Simulation summary

[r2SCAN] TiAl3-type Pd3In, aluminum substitutional on indium, site fraction 1/8: a-axis lattice constant = 4.112 Å, c = 7.481 Å, average of the 12 shortest interatomic distances from the doping site = 2.772 Å, atomic volume change ΔΩ/Ω0 = -1.077 %
[r2SCAN] Tl4SiS4 [No. 9], cadmium substitutional on thallium (site 1 of 4), 6.25% Cd doping: a-axis lattice constant = 13.04 Å, b-axis lattice constant = 11.19 Å, c = 7.576 Å, average of the 9 shortest interatomic distances from the doping site = 3.281 Å, atomic volume change ΔΩ/Ω0 = -0.698 %
[r2SCAN] Cd2Zn3S2Se3 [No. 44]: a-axis lattice constant = 4.030 Å, b-axis lattice constant = 4.049 Å, c = 28.99 Å
[r2SCAN] NbVFe2 [No. 123] (remark: doubtful): a-axis lattice constant = 2.963 Å, c = 6.232 Å
[r2SCAN] YSc3Ni4 [No. 166]: a-axis lattice constant = 4.464 Å, c = 23.09 Å
[r2SCAN] ZrTaC2 [No. 166], vanadium substitutional on zirconium, site fraction 1/8: a-axis lattice constant = 3.215 Å, c = 31.61 Å, average of the 6 shortest interatomic distances from the doping site = 2.240 Å, atomic volume change ΔΩ/Ω0 = -1.819 %
[r2SCAN] MgNi2Si2 [I4/mmm], Ge substituting for Si, 1 in 10: a-axis lattice constant = 3.819 Å, c = 9.568 Å, average of the 5 shortest interatomic distances from the doping site = 2.344 Å, atomic volume change ΔΩ/Ω0 = 0.890 %
[r2SCAN] AgCuAl [No. 11]: a-axis lattice constant = 4.688 Å, b-axis lattice constant = 4.401 Å, c = 4.812 Å, mass per unit volume = 7.589 g/cc, avg. NN distance rNN = 2.633 Å, angle β between the conventional lattice vectors a and c = 119.0 deg
[r2SCAN] VWGeSi3 [No. 38], hafnium substitutional on tungsten, site fraction 1/6: a-axis lattice constant = 4.543 Å, b-axis lattice constant = 4.554 Å, c = 7.944 Å, average of the 10 shortest interatomic distances from the doping site = 2.680 Å, atomic volume change ΔΩ/Ω0 = 1.626 %
[r2SCAN+rVV10] Mo2VSe2Te4 [No. 156]: a-axis lattice constant = 3.478 Å, c = 21.23 Å
[r2SCAN] Y6PtZn5 [No. 65]: a-axis lattice constant = 5.012 Å, b-axis lattice constant = 15.04 Å, c = 7.095 Å, mass per unit volume = 6.554 g/cc, avg. NN distance rNN = 3.029 Å, shortest interatomic distance = 3.008 Å
[PBEsol] FeAl [No. 221], copper substitutional on aluminum, site fraction 1/16: a-axis lattice constant = 2.844 Å, average of the 8 shortest interatomic distances from the doping site = 2.409 Å, atomic volume change ΔΩ/Ω0 = -0.199 %